DFT results

Ag2BaSnS4(010)/rhombohedral InSe(0001) stack | r²SCAN+rVV10 with HSE06 band edges | E_v(film) - E_v(substrate) 0.503 eV | E_c(film) - E_c(substrate) 0.699 eV
LaOF(101)/MoO3(100) stack | r²SCAN+rVV10 with HSE06 band edges | E_v(film) - E_v(substrate) 2.25 eV | E_c(film) - E_c(substrate) 5.44 eV